First-principles data

According to r2SCAN+rVV10, Rh2Sr2Br in No. 194 has a ratio of absorption cross-section to particle volume for a small sphere suspended in water at wavelengths of 400 to 700 nm of 16 μm²/μm³ and a ratio of absorption cross-section to particle volume for a small sphere suspended in water at wavelengths of 700 to 1350 nm of 3.8 μm²/μm³.
According to r²SCAN, CuAl in P21/m has a ratio of absorption cross-section to particle volume for a small sphere suspended in water at wavelengths of 400 to 700 nm of 9.0 μm²/μm³ and a ratio of absorption cross-section to particle volume for a small sphere suspended in water at wavelengths of 700 to 1350 nm of 4.0 μm²/μm³.
According to r²SCAN, LaNi6Zn6 in Immm has a ratio of absorption cross-section to particle volume for a small sphere suspended in water at wavelengths of 400 to 700 nm of 18 μm²/μm³ and a ratio of absorption cross-section to particle volume for a small sphere suspended in water at wavelengths of 700 to 1350 nm of 3.8 μm²/μm³.
According to r²SCAN, LaRhPd2Al4 in R-3m has a ratio of absorption cross-section to particle volume for a small sphere suspended in water at wavelengths of 400 to 700 nm of 24 μm²/μm³ and a ratio of absorption cross-section to particle volume for a small sphere suspended in water at wavelengths of 700 to 1350 nm of 6.3 μm²/μm³.
At the r²SCAN level, Cu9SrGe4 in No. 140 shows a ratio of absorption cross-section to particle volume for a small sphere suspended in water at wavelengths of 400 to 700 nm of 16 μm²/μm³ and a ratio of absorption cross-section to particle volume for a small sphere suspended in water at wavelengths of 700 to 1350 nm of 3.5 μm²/μm³.
At the r²SCAN level, Sr2Pt4InGe3 in P-4m2 shows a ratio of absorption cross-section to particle volume for a small sphere suspended in water at wavelengths of 400 to 700 nm of 28 μm²/μm³ and a ratio of absorption cross-section to particle volume for a small sphere suspended in water at wavelengths of 700 to 1350 nm of 6.0 μm²/μm³.
According to r²SCAN, Cu2YSr in No. 123 has a ratio of absorption cross-section to particle volume for a small sphere suspended in water at wavelengths of 400 to 700 nm of 27 μm²/μm³ and a ratio of absorption cross-section to particle volume for a small sphere suspended in water at wavelengths of 700 to 1350 nm of 9.3 μm²/μm³.
At the r²SCAN level, Ga3Zn9W2 in No. 164 shows a ratio of absorption cross-section to particle volume for a small sphere suspended in water at wavelengths of 400 to 700 nm of 8.7 μm²/μm³ and a ratio of absorption cross-section to particle volume for a small sphere suspended in water at wavelengths of 700 to 1350 nm of 8.8 μm²/μm³.